DFT-r2SCAN predicts that Ti6Si2B (P-62m) has a spin polarisation of the current, negative for the minority spin of 0.0 %.
DFT-r2SCAN gives Sc2Mo2C3 (C2/m) a spin polarisation of the current, negative for the minority spin of 0.0 %, a lowest plasma frequency of any direction of 2.48 eV, a highest plasma frequency of any direction of 4.17 eV, a mean product of resistivity and mean free path of 20.3 10⁻¹⁶ Ω m², a resistivity times mean free path, along the best axis of 14.3 10⁻¹⁶ Ω m² and a resistivity times mean free path, along the worst axis of 34.3 10⁻¹⁶ Ω m².
DFT-r2SCAN predicts that Ba3Pd2Bi2S (R-3m) has a spin polarisation of the current, negative for the minority spin of 0.0 %, a lowest plasma frequency of any direction of 0.19 eV, a highest plasma frequency of any direction of 4.15 eV, a resistivity times mean free path of 29.9 10⁻¹⁶ Ω m², a resistivity times mean free path, along the best axis of 20.0 10⁻¹⁶ Ω m² and a root-mean-square Fermi velocity of 5.28 10⁵ m/s.
DFT-r2SCAN predicts that Cu3S8 (R-3) has a spin polarisation of the current, negative for the minority spin of 0.0 %.
DFT-r2SCAN gives Lu3Ni2Ge3 (Cmcm) a spin polarisation of the current, negative for the minority spin of 0.0 %, a lowest plasma frequency of any direction of 2.20 eV, a highest plasma frequency of any direction of 3.35 eV, a resistivity times mean free path of 29.2 10⁻¹⁶ Ω m², a resistivity times mean free path, along the best axis of 21.2 10⁻¹⁶ Ω m² and a resistivity times mean free path, along the worst axis of 44.2 10⁻¹⁶ Ω m².
r²SCAN+rVV10 predicts that Sr3Nb2O7 (I4/mmm) has a spin polarisation of the current, negative for the minority spin of 0.0 %, a root-mean-square Fermi velocity of 5.62 10⁵ m/s, a lowest plasma frequency of any direction of 0.77 eV, a resistivity times mean free path of 23.0 10⁻¹⁶ Ω m², a resistivity times mean free path, along the best axis of 15.6 10⁻¹⁶ Ω m² and a resistivity times mean free path, along the worst axis of 407.2 10⁻¹⁶ Ω m².
DFT-r2SCAN predicts that Hf4Nb5H7 (I4mm) has a spin polarisation of the current, negative for the minority spin of 0.0 %, a lowest plasma frequency of any direction of 1.85 eV, a highest plasma frequency of any direction of 5.42 eV, a resistivity times mean free path of 9.6 10⁻¹⁶ Ω m², a resistivity times mean free path, along the best axis of 6.9 10⁻¹⁶ Ω m² and a resistivity times mean free path, along the worst axis of 42.3 10⁻¹⁶ Ω m².
DFT-r2SCAN predicts that C15 YIr2 has a spin polarisation of the current, negative for the minority spin of 0.0 %, a lowest plasma frequency of any direction of 2.44 eV, a highest plasma frequency of any direction of 2.44 eV, a resistivity times mean free path of 26.2 10⁻¹⁶ Ω m², a resistivity times mean free path, along the best axis of 26.2 10⁻¹⁶ Ω m² and a resistivity times mean free path, along the worst axis of 26.2 10⁻¹⁶ Ω m².
DFT-r2SCAN predicts that Chevrel-phase YMo6S8 (R-3) has a spin polarisation of the current, negative for the minority spin of 0.0 %, a lowest plasma frequency of any direction of 1.04 eV, a highest plasma frequency of any direction of 2.11 eV, a resistivity times mean free path of 47.1 10⁻¹⁶ Ω m², a resistivity times mean free path, along the best axis of 23.2 10⁻¹⁶ Ω m² and a resistivity times mean free path, along the worst axis of 97.7 10⁻¹⁶ Ω m².
DFT-PBEsol gives HoAgSb2 (P4/nmm) a spin polarisation of the current, negative for the minority spin of 0.0 % and a difference between the highest and the lowest plasma frequency of 2.73 eV.
r²SCAN+rVV10 gives WTe2Br (Pmmn) a spin polarisation of the current, negative for the minority spin of 0.0 %, a root-mean-square Fermi velocity of 3.70 10⁵ m/s, a lowest plasma frequency of any direction of 1.25 eV, a resistivity times mean free path of 27.0 10⁻¹⁶ Ω m², a resistivity times mean free path, along the best axis of 13.5 10⁻¹⁶ Ω m² and a resistivity times mean free path, along the worst axis of 107.6 10⁻¹⁶ Ω m².
DFT-r2SCAN gives ScW2C (I4/mmm) a spin polarisation of the current, negative for the minority spin of 0.0 %.
DFT-r2SCAN gives YCo3Ge2 (P6/mmm) a spin polarisation of the current, negative for the minority spin of 0.0 %, a lowest plasma frequency of any direction of 2.44 eV, a highest plasma frequency of any direction of 6.37 eV, a resistivity times mean free path of 15.5 10⁻¹⁶ Ω m², a product of resistivity and mean free path along the best axis of 7.3 10⁻¹⁶ Ω m² and a resistivity times mean free path, along the worst axis of 35.6 10⁻¹⁶ Ω m².
DFT-r2SCAN gives Y4Ir4B7 (P1) a spin polarisation of the current, negative for the minority spin of 0.0 %, a lowest plasma frequency of any direction of 1.68 eV, a highest plasma frequency of any direction of 2.02 eV, a resistivity times mean free path of 37.2 10⁻¹⁶ Ω m², a resistivity times mean free path, along the best axis of 33.1 10⁻¹⁶ Ω m² and a resistivity times mean free path, along the worst axis of 45.1 10⁻¹⁶ Ω m².
DFT-r2SCAN predicts that LaRuSi (P4/nmm) has a spin polarisation of the current, negative for the minority spin of 0.0 %, a lowest plasma frequency of any direction of 3.37 eV, a highest plasma frequency of any direction of 3.92 eV, a resistivity times mean free path of 15.5 10⁻¹⁶ Ω m², a resistivity times mean free path, along the best axis of 12.5 10⁻¹⁶ Ω m² and a resistivity times mean free path, along the worst axis of 17.6 10⁻¹⁶ Ω m².
DFT-r2SCAN gives Y3Sc2Si3 (P63/mcm) a spin polarisation of the current, negative for the minority spin of 0.0 %, a lowest plasma frequency of any direction of 1.82 eV, a highest plasma frequency of any direction of 1.92 eV, a resistivity times mean free path of 35.5 10⁻¹⁶ Ω m², a resistivity times mean free path, along the best axis of 29.3 10⁻¹⁶ Ω m² and a resistivity times mean free path, along the worst axis of 39.7 10⁻¹⁶ Ω m².
DFT-r2SCAN predicts that Ni2BeSi2 (P-3m1) has a spin polarisation of the current, negative for the minority spin of 0.0 %.
DFT-r2SCAN gives Mg3Co2Ge3 (Cmcm) a spin polarisation of the current, negative for the minority spin of 0.0 %, a lowest plasma frequency of any direction of 2.46 eV, a highest plasma frequency of any direction of 4.57 eV, a resistivity times mean free path of 18.8 10⁻¹⁶ Ω m², a resistivity times mean free path, along the best axis of 10.7 10⁻¹⁶ Ω m² and a resistivity times mean free path, along the worst axis of 31.8 10⁻¹⁶ Ω m².
DFT-r2SCAN predicts that ThPaPt2 (P2_1/c) has a spin polarisation of the current, negative for the minority spin of 0.0 %, a lowest plasma frequency of any direction of 1.79 eV, a highest plasma frequency of any direction of 2.96 eV, a resistivity times mean free path of 19.2 10⁻¹⁶ Ω m², a resistivity times mean free path, along the best axis of 13.7 10⁻¹⁶ Ω m² and a resistivity times mean free path, along the worst axis of 34.1 10⁻¹⁶ Ω m².
DFT-r2SCAN gives Rb2Au2Cl5 (P-1) a spin polarisation of the current, negative for the minority spin of 0.0 %, a lowest plasma frequency of any direction of 0.01 eV, a highest plasma frequency in r2SCAN of 3.65 eV, a resistivity times mean free path of 116.1 10⁻¹⁶ Ω m², a resistivity times mean free path, along the best axis of 38.7 10⁻¹⁶ Ω m² and a root-mean-square Fermi velocity of 10.53 10⁵ m/s.
DFT-r2SCAN predicts that MoMnRuRh (P4mm) has a spin polarisation of the current, negative for the minority spin of 0.0 %, a lowest plasma frequency of any direction of 3.91 eV, a highest plasma frequency of any direction of 5.69 eV, a resistivity times mean free path of 8.5 10⁻¹⁶ Ω m², a resistivity times mean free path, along the best axis of 7.1 10⁻¹⁶ Ω m² and a resistivity times mean free path, along the worst axis of 14.1 10⁻¹⁶ Ω m².
r²SCAN+rVV10 gives Pd3S (Cmcm) a spin polarisation of the current, negative for the minority spin of 0.0 %, a root-mean-square Fermi velocity of 4.31 10⁵ m/s, a lowest plasma frequency of any direction of 2.02 eV, a resistivity times mean free path of 31.5 10⁻¹⁶ Ω m², a resistivity times mean free path, along the best axis of 19.6 10⁻¹⁶ Ω m² and a resistivity times mean free path, along the worst axis of 49.9 10⁻¹⁶ Ω m².
r²SCAN+rVV10 gives 1H-CaAlSi (P-6m2) a spin polarisation of the current, negative for the minority spin of 0.0 %, a root-mean-square Fermi velocity of 7.13 10⁵ m/s, a lowest plasma frequency of any direction of 3.54 eV, a resistivity times mean free path of 18.9 10⁻¹⁶ Ω m², a resistivity times mean free path, along the best axis of 16.4 10⁻¹⁶ Ω m² and a resistivity times mean free path, along the worst axis of 27.1 10⁻¹⁶ Ω m².
r²SCAN+rVV10 predicts that Pr2PtSi3 (P6/mmm) has a spin polarisation of the current, negative for the minority spin of 0.0 %, a root-mean-square Fermi velocity of 4.69 10⁵ m/s, a lowest plasma frequency of any direction of 3.36 eV, a resistivity times mean free path of 21.2 10⁻¹⁶ Ω m², a resistivity times mean free path, along the best axis of 19.4 10⁻¹⁶ Ω m² and a resistivity times mean free path, along the worst axis of 22.2 10⁻¹⁶ Ω m².
DFT-r2SCAN gives Nb6SnTe (Pm-3) a spin polarisation of the current, negative for the minority spin of 0.0 %.
DFT-PBEsol gives ThCoAl (C2/m) a spin polarisation of the current, negative for the minority spin of 0.0 %.
r²SCAN+rVV10 predicts that La3Ge2Cl3 (C2/m) has a spin polarisation of the current, negative for the minority spin of 0.0 %, a root-mean-square Fermi velocity of 3.57 10⁵ m/s, a lowest plasma frequency of any direction of 0.58 eV, a resistivity times mean free path of 50.2 10⁻¹⁶ Ω m², a resistivity times mean free path, along the best axis of 18.9 10⁻¹⁶ Ω m² and a resistivity times mean free path, along the worst axis of 457.4 10⁻¹⁶ Ω m².
DFT-r2SCAN predicts that TiPtCu (I4mm) has a spin polarisation of the current, negative for the minority spin of 0.0 %, a lowest plasma frequency of any direction of 3.29 eV, a highest plasma frequency of any direction of 4.01 eV, a resistivity times mean free path of 15.1 10⁻¹⁶ Ω m², a resistivity times mean free path, along the best axis of 13.7 10⁻¹⁶ Ω m² and a resistivity times mean free path, along the worst axis of 19.2 10⁻¹⁶ Ω m².
DFT-r2SCAN gives Sc5Zr5Si6 (Amm2) a spin polarisation of the current, negative for the minority spin of 0.0 %, a lowest plasma frequency of any direction of 1.72 eV, a highest plasma frequency of any direction of 1.82 eV, a resistivity times mean free path of 40.9 10⁻¹⁶ Ω m², a resistivity times mean free path, along the best axis of 35.9 10⁻¹⁶ Ω m² and a resistivity times mean free path, along the worst axis of 45.4 10⁻¹⁶ Ω m².
r²SCAN+rVV10 gives Zr5FeSn2 (I4/mcm) a spin polarisation of the current, negative for the minority spin of -23 %, a root-mean-square Fermi velocity of 2.73 10⁵ m/s, a lowest plasma frequency of any direction of 1.63 eV, a resistivity times mean free path of 22.8 10⁻¹⁶ Ω m², a resistivity times mean free path, along the best axis of 11.4 10⁻¹⁶ Ω m² and a resistivity times mean free path, along the worst axis of 45.5 10⁻¹⁶ Ω m².
r²SCAN+rVV10 predicts that Hf3Ni2Ge3 (Cmcm) has a spin polarisation of the current, negative for the minority spin of 0.0 %, a root-mean-square Fermi velocity of 3.78 10⁵ m/s, a lowest plasma frequency of any direction of 2.87 eV, a resistivity times mean free path of 19.3 10⁻¹⁶ Ω m², a resistivity times mean free path, along the best axis of 16.4 10⁻¹⁶ Ω m² and a resistivity times mean free path, along the worst axis of 23.3 10⁻¹⁶ Ω m².
DFT-r2SCAN predicts that YPdAl (Pnma) has a spin polarisation of the current, negative for the minority spin of 0.0 %, a lowest plasma frequency of any direction of 2.76 eV, a highest plasma frequency of any direction of 3.93 eV, a resistivity times mean free path of 19.8 10⁻¹⁶ Ω m², a resistivity times mean free path, along the best axis of 16.7 10⁻¹⁶ Ω m² and a resistivity times mean free path, along the worst axis of 26.2 10⁻¹⁶ Ω m².